Computed values

Calculations on PtCu₅ in P-3m1 with PBEsol yield a density of electronic states g(E) within roughly 0.2 eV on either side of the Fermi level of 0.330 states/eV per atom.